PBE0-D3(BJ)//ωB97X-D3(BJ) run on the gas-phase dissociative ionization e⁻ + GeCl3(NHMe) → GeCl2(NHMe) + Cl⁺ + 2 e⁻ (remark: not checked against measurements) finished: thermodynamic threshold energy at 0 K = 16.72 eV
B2GP-PLYP-D3(BJ)//ωB97X-D3(BJ) run on gas-phase dissociative ionization e⁻ + VMe2 → VMe⁺ + CH3 + 2 e⁻ (remark: not checked against measurements; a structure keeps a stray imaginary mode) finished: thermodynamic threshold energy at 0 K = 9.05 eV
CCSD(T)//ωB97X-D3(BJ) run on gas-phase ion-pair formation e⁻ + BH2(NMe3) → BH(NMe3)⁺ + H⁻ + e⁻ (remark: not checked against measurements) finished: thermodynamic threshold energy at 0 K = 9.07 eV
CCSD(T)//ωB97X-D3(BJ) run on the gas-phase dissociative ionization e⁻ + SnH2Et → SnHEt⁺ + H + 2 e⁻ (remark: not checked against measurements) finished: thermodynamic threshold energy at 0 K = 9.95 eV
CCSD(T)//ωB97X-D3(BJ) run on dissociative electron attachment to gas-phase Ge(SiH3)4 forming SiH3⁻ and Ge(SiH3)3 (remark: not checked against measurements) finished: thermodynamic threshold energy at 0 K = 1.62 eV
ωB97M-V//ωB97X-D3(BJ) run on dissociative ionization of gaseous GeF2(NH2) by electron impact to give GeF2 + NH2⁺ + 2 e⁻ (remark: not checked against measurements) finished: thermodynamic threshold energy at 0 K = 12.39 eV
B2GP-PLYP-D3(BJ)//ωB97X-D3(BJ) run on gas-phase dissociative ionization e⁻ + Mo(PMe3) → Mo⁺ + PMe3 + 2 e⁻ (remark: not checked against measurements; a ground state's spin is unsure) finished: thermodynamic threshold energy at 0 K = 7.51 eV
ωB97M-V//ωB97X-D3(BJ) run on gas-phase dissociative ionization e⁻ + MgH(OiPr) → Mg(OiPr) + H⁺ + 2 e⁻ (remark: not checked against measurements) finished: thermodynamic threshold energy at 0 K = 16.53 eV
ωB97M-V//ωB97X-D3(BJ) run on gas-phase ion-pair formation e⁻ + TaF5(thf) → TaF4(thf)⁺ + F⁻ + e⁻, thf: tetrahydrofuran (remark: not checked against measurements) finished: thermodynamic threshold energy at 0 K = 9.02 eV
CCSD(T)//ωB97X-D3(BJ) run on CHCHCN⁻ formation from gas-phase CH2=CHCN by electron attachment with loss of a neutral hydrogen atom, parent molecule: acrylonitrile (remark: not checked against measurements) finished: thermodynamic threshold energy at 0 K = 2.94 eV
CCSD(T)//ωB97X-D3(BJ) run on the gas-phase dissociative ionization e⁻ + InMe(nBu) → InMe⁺ + nBu + 2 e⁻ (remark: not checked against measurements) finished: thermodynamic threshold energy at 0 K = 8.32 eV
r²SCAN-D4//ωB97X-D3(BJ) run on gas-phase ion-pair formation e⁻ + Ti(CH2SiMe3)Cl3 → Ti(CH2SiMe3)Cl2⁺ (rearranged) + Cl⁻ + e⁻ (remark: not checked against measurements) finished: thermodynamic threshold energy at 0 K = 7.37 eV
PBE0-D3(BJ)//ωB97X-D3(BJ) run on gas-phase dissociative ionization e⁻ + InMe2(OAc) → InMe(OAc)⁺ + CH3 + 2 e⁻ (remark: not checked against measurements) finished: thermodynamic threshold energy at 0 K = 9.16 eV
PBE0-D3(BJ)//ωB97X-D3(BJ) run on gas-phase dissociative ionization e⁻ + InMe2(NH3) → InMe2 + NH3⁺ + 2 e⁻ (remark: not checked against measurements) finished: thermodynamic threshold energy at 0 K = 10.51 eV
r²SCAN-D4//ωB97X-D3(BJ) run on electron-impact dissociative attachment of ZnFCl gas forming ZnF and Cl⁻ (remark: not checked against measurements) finished: thermodynamic threshold energy at 0 K = 0.78 eV
B2GP-PLYP-D3(BJ)//ωB97X-D3(BJ) run on gas-phase dissociative ionization e⁻ + SnMe3(GeH3) → SnMe3⁺ + GeH3 + 2 e⁻ (remark: not checked against measurements) finished: thermodynamic threshold energy at 0 K = 9.16 eV
r²SCAN-D4//ωB97X-D3(BJ) run on the gas-phase ion-pair formation e⁻ + CuCl(NMe3) → Cu(NMe3)⁺ + Cl⁻ + e⁻ (remark: not checked against measurements) finished: thermodynamic threshold energy at 0 K = 7.26 eV
CCSD(T)//ωB97X-D3(BJ) run on electron-impact dissociative attachment of CHBr3 gas forming CHBr2 and Br⁻ (remark: not checked against measurements) finished: thermodynamic threshold energy at 0 K = -0.74 eV
PBE0-D3(BJ)//ωB97X-D3(BJ) run on gas-phase dissociative electron attachment e⁻ + GaH3(py) → GaH2(py)⁻ + H, py: pyridine (remark: not checked against measurements; a ground state's spin is unsure) finished: thermodynamic threshold energy at 0 K = 2.57 eV
B2GP-PLYP-D3(BJ)//ωB97X-D3(BJ) run on gas-phase dissociative electron attachment e⁻ + CoMe → Co⁻ + CH3 (remark: not checked against measurements; spin-contaminated; an electronic state is unsure) finished: thermodynamic threshold energy at 0 K = 0.88 eV
r²SCAN-D4//ωB97X-D3(BJ) run on gas-phase dissociative electron attachment e⁻ + SnCl3(OMe) → SnCl3 + OCH3⁻ (remark: not checked against measurements) finished: thermodynamic threshold energy at 0 K = 1.39 eV
r²SCAN-D4//ωB97X-D3(BJ) run on gas-phase dissociative electron attachment e⁻ + RhCp(CO)(py) → RhCp(py)⁻ (rearranged) + CO, py: pyridine (remark: not checked against measurements) finished: thermodynamic threshold energy at 0 K = 1.07 eV
CCSD(T)//ωB97X-D3(BJ) run on gas-phase dissociative ionization e⁻ + PH2(NMe2) → PH(NMe2)⁺ + H + 2 e⁻ (remark: not checked against measurements) finished: thermodynamic threshold energy at 0 K = 9.76 eV
B2GP-PLYP-D3(BJ)//ωB97X-D3(BJ) run on the gas-phase dissociative electron attachment e⁻ + Hf(NEtMe)3 → Hf(NEtMe)2 + NEtMe⁻ (remark: not checked against measurements) finished: thermodynamic threshold energy at 0 K = 3.31 eV